First-principles data

SiMe3(NEt2) adsorbed on TiN(111), with a full layer of O in the places of the next N (molecularly adsorbed at 1.08 per nm²) was studied in vdW-DF2 (remark: not checked against measurements; an idealized termination; a bond of the surface opens), where its E$_{ad}$ (negative values indicate attraction to the surface) equals -1.59 eV. Within transition-state theory on r²SCAN+rVV10, the reaction O-H* + MoOF4 → O-MoOF3* + HF at a full inhibitor layer of bis(dimethylamino)dimethylsilane (bound by SiMe2(NMe2)2 + H* → SiC4H12N* + C2H7N; 1.8 per nm²), less one molecule per cell, on amorphous Al$_{2}$O$_{3}$ with 7.2×10¹⁴ OH/cm² (1.11 nm² surface unit cell, gas-phase pressure of 10 Pa) (remark: not checked against measurements; its electronic state is in doubt; one patch of a glass that a learned potential made; the slab has a lower form; with estimated vibrations) is found to have a log10(net TOF / s⁻¹) at 250 °C, without competing reactions of 4.2, a log10(net TOF / s⁻¹) at 400 °C, without competing reactions of 4.2 and a log10(net TOF / s⁻¹) at 550 °C, without competing reactions of 4.1. The reaction O-H* + HfCl4 → O-HfCl3* + HCl at a full inhibitor layer of bis(dimethylamino)dimethylsilane (bound by SiMe2(NMe2)2 + 2 H* → SiC4H13N* + C2H7N; 2.0 per nm²), less one molecule per cell, on amorphous WO3 with 4.1 OH per nm² (a model of tungsten's native oxide) (1.46 nm² cell, gas at 10 Pa) was studied in transition-state theory on optB88-vdW//r²SCAN+rVV10 (remark: not checked against measurements; an unconfirmed saddle; one patch of a glass that a learned potential made; with estimated vibrations), where its log10(net TOF / s⁻¹) at 150 °C, without competing reactions equals 4.1, its log10(net TOF / s⁻¹) at 250 °C, without competing reactions equals 4.1 and its log10(net TOF / s⁻¹) at 350 °C, without competing reactions equals 4.1. the surface reaction NH$_{2}$(ads) + O(ads) → NH(ads) + OH(ads) on Al/Ir-terminated IrAl(110) was studied in harmonic transition-state theory on rev-vdW-DF2 (remark: this method missed its lab check on barriers), where its log₁₀(k$_{1}$/s⁻¹), forward step, per site with θ = 1 for each adsorbed reactant, T = 200 °C equals 3.7, its log₁₀(k$_{1}$/s⁻¹), forward step, per site with θ = 1 for each adsorbed reactant, T = 300 °C equals 5.3, its log₁₀(k$_{1}$/s⁻¹), forward step, per site with θ = 1 for each adsorbed reactant, T = 400 °C equals 6.5 and its log10 of the reverse rate coefficient in s⁻¹ per surface site at 300 °C, for unit coverages of the reacting species equals 6.3. Pt in place of one Si atom 1.4 Å below the Si-terminated MnP-type RhSi(011) surface (axes b < a < c, Pt relaxes off the site) was studied in r²SCAN+rVV10 on rescaled rev-vdW-DF2 geometries (remark: the same calculation in rev-vdW-DF2 missed its lab check on pure metals), where its substitutional formation energy E$_{form}$ (Pt supplied by solid platinum, Si removed to solid silicon) equals 2.58 eV and its solute segregation energy (zero at the corresponding site 4.2 Å deep, negative where this site is more stable) equals -0.64 eV. the reaction CO* → C* + O* on Al/Ni-terminated NiAl(110) was studied in r²SCAN+rVV10//rev-vdW-DF2 (remark: not checked against measurements), where its energy of reaction with all species adsorbed separately equals -0.36 eV. A Zn atom (bonded to 5 O; 3.06 Å from the defect) at interstitial H (charge -1; as H on metal; nearest metals Zn at 1.7 Å, Ga at 1.9 Å, Ga at 2.5 Å, Ga at 2.8 Å and Zn at 3.1 Å) in amorphous oxide with a metal composition of In:Ga:Zn = 1:2:1 was studied in DFT (r2SCAN) (remark: not checked against measurements; a learned potential made the glass; usually not the lowest form at this charge; includes a lasting rearrangement of the glass; without the cell's charged background, about 0.2 eV higher per unit of positive charge; with the core hole its sign may differ), where its Zn 1s XPS binding energy shift (initial-state approximation) referenced to the mean of all Zn sites in the defect-free film equals 0.22 eV and its initial-state Zn 1s core-level binding energy shift relative to the same atom in the defect-free structure equals -0.07 eV. A substitutional Zr impurity in elemental silicon (uncharged defect, zirconium relaxed away from the ideal site) was studied in r²SCAN + T-matrix and Boltzmann transport (remark: this method missed its lab check; rough, as it's largely extrapolated to long waves), where its κ$_{lat}$(300 K) at a defect concentration of 1×10²¹ cm⁻³ equals 21.6 W m⁻¹ K⁻¹. An O atom (bonded to 2 Si at 1.62 to 1.63 Å with an angle of 120°; 2.7 Å from the defect's centre; 5.8 Å into the amorphous SiO2 from the interface) at an O vacancy (charge 0; 5.1 Å into the amorphous SiO2 from the interface) in a stack of SiO$_{2}$/Si(111) interface was studied in r²SCAN ΔSCF on HSE06 geometries (remark: atoms' shifts narrowly missed their lab check; one small model of the interface), where its ΔE$_{B}$(O 1s) relative to the same atom in the defect-free system equals 0.15 eV. A Ru atom (bonded to 4 O) of intact adsorbed RuO4 on (0001) surface of ruthenium with every fcc hollow occupied by one hydrogen atom (surface concentration Γ = 0.99 nm⁻²) was studied in RPBE ΔSCF on r²SCAN+rVV10 geometries (remark: not checked against measurements; at best metastable, as a reacted form is lower; less sure for a transition metal in a compound), where its XPS chemical shift of Ru 3d5/2 vs. Ru bonded to 4 O in RuO$_{4}$(g) (adsorbate-free surface work function added) equals -6.85 eV. Butanethiol adsorbed on α-cristobalite SiO2(101) with 4.9 Cl per nm² (1.63 nm² cell, gas at 10 Pa) was studied in transition-state theory on HSE06-D3(BJ)//r²SCAN+rVV10 (remark: not checked against measurements), where its common logarithm of the fraction of sites occupied by the intact molecule at equilibrium at 250 °C, disregarding reactions equals -8.9. An O atom (neighbours Ga at 1.85 Å (which has 3 O), Zn at 2.01 Å (4 O), In at 2.05 Å (4 O); 2.82 Å from the defect) at an O vacancy holding one H (charge 0; as H on metal; the missing O was bonded to 2 Ga and 1 Zn; nearest metals Ga at 1.7 Å, Zn at 2.0 Å, Ga at 2.8 Å, Ga at 3.3 Å and Ga at 3.3 Å) in amorphous oxide with a metal composition of In:Ga:Zn = 1:3:2 was studied in HSE06 on r²SCAN geometries (remark: not checked against measurements; a learned potential made the glass; it may ionize in a larger cell; this form is never the stable one in HSE06), where its oxygen-17 isotropic hyperfine coupling (HFC) equals -69.0 MHz, its smallest-magnitude principal value of the ¹⁷O hyperfine tensor equals -47.0 MHz, its intermediate-magnitude principal component of the oxygen-17 hyperfine interaction equals -48.0 MHz and its ¹⁷O HFC tensor principal value of greatest magnitude equals -114 MHz. Within PBE0-D3(BJ)//ωB97X-D3(BJ), bond scission in a free SiH$_{3}$(NH$_{2}$) molecule to form SiH$_{3}$ and NH$_{2}$ (remark: not checked against measurements) is found to have a bond dissociation energy at 0 K of 4.17 eV. Within hybrid DFT (HSE06), In on Al's site in CuAu-ordered GaAlAs2 (P-4m2) (an ordered alloy) is found to have an only stable charge state of 0.00 e. Randomly located oxygen interstitial defects (O_i) in titanium trialuminide (I4/mmm) (D0_22 phase, defect concentration 3.1 per 100 lattice sites) was studied in r²SCAN on PBEsol geometries, where its density of states at the Fermi level equals 0.42 states/(eV atom). the aqueous cleavage of the Si-O bond of Si(OSiH3)2(OCH3)-OSiH3 (a cluster model of SiO2) by HF2⁻ (3 further explicit waters, etchant at 1 mol/L, associative path) was studied in ωB97M-V/SMD//B3LYP-D4 (remark: this method missed its lab check), where its ΔG of the reactant complex vs. separated reactants (25 °C) equals 28.2 kJ mol⁻¹, its G$_{rel}$ of the 1st TS (forming Si–F bond, 25 °C, zero at separated reactants) equals 49.3 kJ mol⁻¹, its free energy ΔG of the reaction intermediate referenced to infinitely separated reactants (adduct, 25 °C) equals 24.3 kJ mol⁻¹, its ΔG(TS2, Si–O cleavage + H transfer) vs. separated reactants at 25 °C equals 55.8 kJ mol⁻¹ and its Gibbs free energy of the product complex relative to the separated reactants at 25 °C equals 9.1 kJ mol⁻¹. An H atom (neighbours Ga at 1.58 Å (which has 3 O), Ga at 1.86 Å (4 O); nearest O at 2.42 and 2.44 Å) at interstitial H (charge -1; as H on metal; nearest metals Ga at 1.6 Å, Ga at 1.9 Å, Ga at 2.6 Å, Zn at 2.7 Å and Zn at 3.2 Å) in Ga-Zn-O in the amorphous phase (Ga:Zn at. ratio 2:1) was studied in LAK on r²SCAN geometries (remark: such values missed their lab check, which had only other elements; a learned potential made the glass; usually not the lowest form at this charge), where its ²H NMR quadrupolar coupling parameter C_Q equals 0.088 MHz and its quadrupolar asymmetry parameter η$_{Q}$ equals 0.26. Within rev-vdW-DF2, beta-divanadium hydride (C2/m) (remark: not checked against measurements) is found to have a ΔE$_{f}$ of -0.1 eV per atom. Within r²SCAN-D4//ωB97X-D3(BJ), the gas-phase ion-pair formation e⁻ + MoCl5(OMe2) → MoCl4(OMe2)⁺ + Cl⁻ + e⁻ (remark: not checked against measurements) is found to have a minimum energy thermochemically required for the reaction at 0 K of 6.41 eV. the gas-phase dissociative electron attachment e⁻ + CCl3I → CCl2I⁻ + Cl was studied in B2GP-PLYP-D3(BJ)//ωB97X-D3(BJ) (remark: not checked against measurements), where its minimum energy thermochemically required for the reaction at 0 K equals 0.69 eV. Within DFT (r2SCAN), Hf$_{0.5}$Zr$_{0.5}$O$_{2}$ (polar orthorhombic Pca2₁) doped with Ga on 6.25% of the cation sublattice and charge-balanced by vacancies on 1.56% of O sites (single-domain (111) epitaxial film at +1% in-plane biaxial strain, single Hf$_{15}$Zr$_{15}$Ga$_{2}$O$_{63}$ SQS, 1 ∥ long axis, 3 ∥ polarization defined relative to the fluorite phase) (remark: not checked against measurements) is found to have a stiffness matrix element C44 of 74 GPa, a stiffness matrix element C55 of 57 GPa and a stiffness matrix element C66 of 97 GPa. Within r²SCAN+rVV10 on rescaled rev-vdW-DF2 geometries, Si in place of one N atom in the top plane of the N-terminated ε-TaN(10-11) surface (Si relaxes off the site) (remark: the same calculation in rev-vdW-DF2 missed its lab check on pure metals; metastable, as the impurity lies lower away from the site) is found to have a substitution energy (Si taken from solid Si, N returned to gaseous NH3 minus 3/2 H2) of 1.86 eV and a solute segregation energy (zero at the corresponding site 4.8 Å deep, negative where this site is more stable) of -4.06 eV. Within optB88-vdW//rev-vdW-DF2, RuH(PF$_{3}$)$_{4}$* → RuH(PF$_{3}$)$_{3}$* + PF$_{3}$* on Ru/Si-terminated RuSi(110) with the CsCl structure (remark: the same calculation in rev-vdW-DF2 missed its lab check; no saddle was found on the path) is found to have a barrier along the proposed path, relative to the adsorbed reactant of 0.22 eV. gaseous Zn(OEt)2⁺ (doublet, cation of: diethoxozinc) was studied in ωB97X-D3(BJ), where its zero-point energy equals 3.731 eV.